r2SCAN predicts that a Ga atom (bonded to 4 O at 1.80 to 1.88 Å) (the higher in coupling of 2 such) in amorphous ternary oxide containing indium and gallium in a mole ratio of 1 to 5 (non-defective cell, melt-quench realization 3) (remark: such values missed their lab check; a learned potential made the glass) has a quadrupole coupling C_Q of ⁷¹Ga of 17.6 MHz and a field-gradient asymmetry η of 0.58.

HSE06 gives N on O's site with added H near the interface of amorphous SiO2 on amorphous InGaZnO4 (model 2) (6.4 Å into the amorphous InGaZnO4 from interface 1) (remark: one site in one model; a metastable level; the glass itself may hold the carrier; the defect moves or rebonds away from this site; includes a wider rearrangement of the stack; an unsure charge correction; its depth differs with its charge; this method missed its lab check) a transition level above valence band of amorphous InGaZnO4 (+5/+4) of 2.55 eV.

RPBE//rev-vdW-DF2 predicts that the reaction AlI3* → AlI2* + I* on Al/Co-terminated CoAl(110) precovered with 6.6 CO per nm² (0.91 nm² cell) (remark: the saddle has no imaginary mode on a rigid slab; the layer rearranges into a higher form than its reference, and a lower one may exist; it binds differently on the clean surface) has an energy of the transition state less that on the clean surface, both relative to the gas of 3.38 eV.

ωB97M-V/SMD//B3LYP-D4 gives F⁻/NH4⁺ attack on the Si–O bond of Si(NH2)2(OH)–OSiH3 (SiON cluster model) in water (3 additional explicit water molecules, 1 M preassociated etchant, associative pathway) (remark: this method missed its lab check) an electronic energy of the reactant complex relative to the separated reactants of -52.7 kJ/mol, an electronic energy of the first transition state relative to the separated reactants (Si-O forms and H transfer) of 3.3 kJ/mol, an electronic energy of the first intermediate relative to the separated reactants (adduct) of -72.1 kJ/mol, an electronic energy of the second transition state relative to the separated reactants (H transfer) of -40.5 kJ/mol, an electronic energy of the second intermediate relative to the separated reactants (adduct) of -81.7 kJ/mol and an electronic energy of the third transition state relative to the separated reactants (Si-F forms) of -49.9 kJ/mol.

HSE06 gives Al-site Cr in rhombohedral LaAlO3 in R-3c, #167 (lowest formation energy configuration for each q) (remark: rough, as the host's stress is far from linear; the supercell may bias an open shell's anisotropy; it may have changed its form; not checked against measurements) a change in formation energy at -2% biaxial strain in the (001) plane (charge +2, Fermi level at the valence band top) of 99 meV.

r2SCAN+rVV10//rev-vdW-DF2 predicts that the reaction C2H6* → 2 CH3* on W(110) (remark: not checked against measurements) has a reaction energy (each species adsorbed separately) of -1.31 eV.

HSE06 gives interstitial Li in In3AlAs4 in P-43m (an ordered alloy, with the pure elements as reservoirs) (remark: a lower state may be missing; not checked against measurements) a formation energy with Fermi level in mid gap of -0.96 eV, a most stable charge with Fermi level in mid gap of 1 e and a formation energy with Fermi level at valence band top (charge +1) of -1.48 eV.

r2SCAN+rVV10 predicts that a nonpolar o-phase (Pbcn) HfO2 (100) film with 4 layers of metal ions and vacuum on both sides (bare slab, Miller indices for a 4.9 × 5.7 × 5.2 Å cell) (remark: not checked against measurements; it may have no barrier to the lower form; only metastable) has a surface energy (mean of both faces) of 2.3 J/m², an energy relative to the bulk monoclinic (P21/c) phase of 1205.6 meV per cation, an energy above the lowest structure found for this film of 54 meV per cation and a magnitude of the difference between its faces' vacuum levels of 0.00 eV.

r2SCAN predicts that a defect pair of La-site Al and O-site N in hexagonal La2O3 in P-3m1, #164 (charge +2, at a 4-fold site of O, C1 symmetry, local vibrational mode: the highest of 5, mainly a stretch of O-N) (remark: its lab check passed, but had no case like this) has an isotope shift of the harmonic wavenumber (¹⁵N in place of ¹⁴N at the defect's N) of -18.8 cm-1 and an isotope shift of the harmonic wavenumber (¹⁸O in place of ¹⁶O at an O 1.38 Å from the defect's N) of -25.9 cm-1.

r2SCAN ΔSCF on r2SCAN+rVV10 geometries gives a Cl atom (in Cl2Si; bonded to Si, and to Ti of the surface; one of 2 alike) of the adsorbed product of the step SiCl3* → SiCl2* + Cl* (earlier: Si2Cl6 dissociates at its bond to SiCl3; SiCl3 = trichlorosilyl) on bare TiN(100) surface (adsorbed at an areal density of 0.86/nm²) (remark: its lab check passed, but had no case like this; the program warned about the relaxation's electronic state; the product may have lower forms) a core-level Cl 2p3/2 binding energy (from the Fermi level, calibrated to one measured line) of 199.85 eV.

G0W0@ωB97X-D3(BJ)//ωB97X-D3(BJ) predicts that gaseous Rh(OH)3 (name: trihydroxorhodium) (remark: not checked against measurements) has a binding energy of occupied level 1 (counted from the highest, with levels of like energy grouped) of 9.3 eV, a binding energy of occupied level 2 (counted from the highest, with levels of like energy grouped) of 9.8 eV, a binding energy of occupied level 3 (counted from the highest, with levels of like energy grouped) of 11.8 eV, a binding energy of occupied level 4 (counted from the highest, with levels of like energy grouped) of 12.7 eV, a binding energy of occupied level 5 (counted from the highest, with levels of like energy grouped) of 13.2 eV and a binding energy of occupied level 6 (counted from the highest, with levels of like energy grouped) of 14.2 eV.

r2SCAN predicts that a Zn atom (bonded to 4 O; 3.96 Å from the defect) at an O vacancy holding one H (charge +1; as H on metal; the missing O was bonded to 2 Ga and 2 Zn; nearest metals Ga at 1.8 Å, Ga at 2.1 Å, Zn at 2.4 Å, Zn at 2.4 Å and Zn at 3.5 Å) in amorphous ternary oxide containing gallium and zinc in a mole ratio of 1 to 1 (remark: such values missed their lab check; a learned potential made the glass) has a quadrupole coupling C_Q of ⁶⁷Zn of 13.5 MHz and a field-gradient asymmetry η of 0.88.

LDA on r2SCAN+rVV10 geometries predicts that a freestanding rutile-type TiO2 (P42/mnm) nanosheet with (101) faces and a thickness of 6 cation layers (2×1 supercell (50 Å²), on top and bottom faces alike 1 sets each of 3 O replaced by 2 N) (remark: not checked against measurements) has a surface energy (mean of both faces, relative to the crystal and free NH3 and H2O at 0 K) of 2.4 J/m², an energy change from the bare film (per 3 O replaced by 2 N, taking up NH3 and giving off H2O, negative if favorable) of 3.082 eV and a magnitude of the difference between its faces' vacuum levels of 0.00 eV.

rev-vdW-DF2 gives surface-bound Al(N(CH3)2)2 on NiAl(100) with aluminum termination a shortest bond from adsorbate Al to surface Ni of 2.60 Å, a shortest bond from adsorbate Al to surface Al of 2.62 Å, a shortest bond from adsorbate N to surface Al of 2.09 Å, a Al-N bond length within the adsorbate of 1.94 Å and a C-N bond length within the adsorbate of 1.48 Å.

optB88-vdW//rev-vdW-DF2 gives the surface step H2* → 2 H* over Al-terminated Al3Ta(110) carrying 2.9 I per nm² (1.4 nm² surface supercell) (remark: the same calculation in rev-vdW-DF2 missed its lab check on clean surfaces' barriers; the saddle is mainly another motion than the bond's breaking) an activation barrier from the adsorbed reactant of 0.74 eV, a reverse activation barrier from the separately adsorbed products of 1.17 eV and an energy of the transition state relative to the gas-phase reactant of 0.66 eV.

PBEsol gives the band of the N-H stretch of hydrogen-bonded NH bonded to Ga and Hf (one mode per cell) at the reacting site after the step N-H* + HfCl4 → N-HfCl3* + HCl on GaN(10-10) surface with each top-layer Ga capped by one NH2 and each top-layer N by one H (1.0 nm² supercell) (remark: the product may have lower forms) a mean length of the stretching bonds of 1.046 Å.

r2SCAN ΔSCF gives a defect pair of Ga-site Li and Ga-site Zr in beta-Ga2O3 in C2/m, #12 (charge -1, on the Ga site with 6 O at 1.94 to 2.07 Å, atom: Zr with 6 O at 1.94 to 2.28 Å, part of the defect) (remark: such values missed their lab check, which had only other elements) a core-level Zr 3d binding-energy shift (relative to Zr on Ga's site at charge +1) of -1.10 eV, an initial-state part of the Zr 3d shift (relative to Zr on Ga's site at charge +1) of -1.15 eV and a final-state (screening) part of the Zr 3d shift (relative to Zr on Ga's site at charge +1) of 0.05 eV.

RPBE+D4 gives B diffusion in bulk Rh (remark: the same calculation in r2SCAN missed its lab check) an energy of the substitutional B above the most stable state of B there of 1.76 eV and an energy of the interstitial B above the most stable state of B there of 0.00 eV.

harmonic transition-state theory on optB88-vdW//rev-vdW-DF2 gives Ru(C2H5)Cl(CO)3* → RuCl(CO)3* + C2H5* on Al/Ru-terminated RuAl(110) (remark: the same calculation in rev-vdW-DF2 missed its lab check on barriers; a ligand is bound by another atom than usual) a log10 of the forward rate constant in s⁻¹ (200 °C) of -3.4, a log10 of the forward rate constant in s⁻¹ (300 °C) of -0.5 and a log10 of the forward rate constant in s⁻¹ (400 °C) of 1.5.

HSE06 predicts that a defect pair of Hf-site Mg and Hf-site Ta in ordered Hf0.5Zr0.5O2 in Pc, #7 (polar orthorhombic phase, Hf and Zr in alternate (001) planes, charge -2, spin 1/2, about C1 symmetry, nucleus: Ta with 7 O at 2.01 to 2.31 Å, part of the defect and with the most spin) (remark: transition-metal guests' couplings missed their lab check; much of the isotropic part may be the PAW potential's error; the PAW potential made test molecules' isotropic parts too large; the orbital term is left out, and may be large; the isotropic part lacks core polarization; in a test radical the isotropic part was over 25% off the all-electron value) has an isotropic ¹⁸¹Ta hyperfine coupling a of -463 MHz.

rev-vdW-DF2 predicts that the band of the umbrella of CH3 bonded to In (one mode per cell) at the reacting site after the step InMe3 → InMe2* + Me* on bare Mo(110) (1.1 nm² cell) (remark: not checked against measurements; the product may have lower forms) has an infrared intensity (per cell, field normal to the surface) of 0.1 km/mol.

HSE06 on r2SCAN geometries gives a Ga atom (bonded to 5 O; 3.56 Å from the defect) at interstitial H (charge +1; as a hydroxyl; nearest metals Ga at 2.5 Å, In at 2.6 Å, Ga at 2.7 Å, Ga at 2.8 Å and In at 3.2 Å) in amorphous ternary oxide containing indium and gallium in a mole ratio of 1 to 2 (remark: such values missed their lab check; a learned potential made the glass) a quadrupole coupling C_Q of ⁷¹Ga of 15.1 MHz.

r2SCAN predicts that an In atom (bonded to 6 O; 3.78 Å from the defect) at an O vacancy holding one H (charge -1; as H on metal; the missing O was bonded to 1 In, 1 Ga and 1 Zn; nearest metals In at 1.7 Å, Ga at 1.8 Å, Ga at 2.7 Å, Ga at 3.1 Å and In at 3.7 Å) in amorphous indium gallium zinc oxide with an atomic ratio of In:Ga:Zn = 3:2:1 (remark: such values missed their lab check, which had only other elements; a learned potential made the glass; metals trap two of the electrons, and in HSE06 such forms are almost never as stable as charge +1; includes a lasting rearrangement of the glass) has a quadrupole coupling C_Q of ¹¹⁵In of -184 MHz and a field-gradient asymmetry η of 0.71.

HSE06 ΔSCF on r2SCAN geometries gives a defect pair of B-site Mg and B-site Si in zinc-blende BN (charge 0, atom: N with 2 B at 1.51 Å, 1 Si at 1.64 Å and 1 Mg at 1.85 Å, 1.6 Å from the defect) (remark: such values missed their lab check) a core-level N 1s binding-energy shift (relative to the perfect crystal) of -0.87 eV.

PBEsol gives the band of the antisymmetric C-H stretch of CH3 bonded to N (the lower in wavenumber of 2 such; one mode per cell) at the reacting site after the step SiMe3(NMe2) → SiMe3* + NMe2* on pristine m-ZrO2(-111) surface (1.3 nm² supercell) (remark: such values missed their lab check in r2SCAN+rVV10; the product may have lower forms) a harmonic wavenumber of 2931 cm-1.

optB86b-vdW on r2SCAN geometries predicts that Ru-site Ge in Ru2Al3 in I4/mmm, #139 (rich limits from the elemental reference phases or the onset of spontaneous vacancy formation, neglecting secondary compound phases) (remark: not checked against measurements) has a solution energy (Ru-rich, Ge from bulk Ge) of 2.24 eV and a solution energy (Al-rich, Ge from bulk Ge) of 0.57 eV.

HSE06+D3(BJ) predicts that Mo on Al's site near the interface of amorphous Al2O3 on monolayer MoS2 (2.3 Å into the amorphous Al2O3 from interface 1, at a site bonded to 4 O) (remark: one site in one model; one charge is only metastable; this method missed its lab check) has a transition level above valence band of monolayer MoS2 (+1/0) of 2.50 eV, a transition level below conduction band of monolayer MoS2 (+1/0) of -0.38 eV, a transition level above valence band of amorphous Al2O3 (+1/0) of 3.14 eV and a transition level below conduction band of amorphous Al2O3 (+1/0) of 2.30 eV.

rev-vdW-DF2//r2SCAN+rVV10 gives pyridine adsorbed on amorphous Ta2O5 with 4.7 OH per nm² (coverage 0.79 × 10¹⁴ cm⁻², molecular state) (remark: not checked against measurements; distant slab atoms move, so it may depend on the cell's size; one small patch, and a learned potential made the glass; the surface is metastable, as it has a lower form) an adsorption energy (negative if bound) of -1.37 eV.

HSE06 predicts that a defect pair of Si-site Mg and Si-site P in alpha-quartz SiO2 in P3_221, #154 (lowest formation energy configuration for each q) (remark: not checked against measurements) has a relaxation volume (charge -1, Fermi level at the valence band top) of 9.8 Å³, a relaxation volume (charge -1, Fermi level at the conduction band bottom) of -7.0 Å³, a slope of the formation energy with tensile biaxial strain in the (001) plane (charge -1, Fermi level at the valence band top) of -50 meV/%, a slope of the formation energy with tensile strain under uniaxial stress along [100] (charge -1, Fermi level at the valence band top, minimum over orientations) of -54 meV/% and a slope of the formation energy with tensile strain under uniaxial stress along [100] (charge -1, Fermi level at the valence band top, maximum over orientations) of 25 meV/%.

RPBE gives an ordered alloy with Sc on 1 of 16 Ru sites in Ru in P6_3/mmc, #194 (P-6m2 Ru15Sc simulation cell, zero net charge) a mean lattice constant a (of the host's cell) of 2.749 Å and a mean lattice constant c (of the host's cell) of 4.367 Å.

r2SCAN predicts that an In atom (bonded to 5 O; 2.22 Å from the defect) at an O vacancy (charge +2; the missing O was bonded to 4 In; nearest metals In at 2.1 Å, In at 2.2 Å, In at 2.2 Å, In at 2.2 Å and Ga at 3.4 Å) in amorphous In-Ga oxide (In:Ga = 1:1) (remark: such values missed their lab check, which had only other elements; a learned potential made the glass) has a quadrupole coupling C_Q of ¹¹⁵In of 169 MHz and a field-gradient asymmetry η of 0.63.

PBEsol on HSE06 geometries predicts that Si-site Fe in 3C-SiC (3C polytype, charge -1, spin 5/2, about Td symmetry, nucleus: C with 4 Si at 1.88 to 1.89 Å, 3.61 Å from the atom with the most spin, mean of 12 alike) has an isotropic ¹³C hyperfine coupling a of 0.06 MHz, an axial ¹³C hyperfine coupling b (A∥ = a + 2b) of 0.30 MHz and a net spin on the atom (in its Voronoi cell) of 0.005 electrons.